- Zr4Co2C (Fd-3m): DFT-r2SCAN net moment 0.0 μB/atom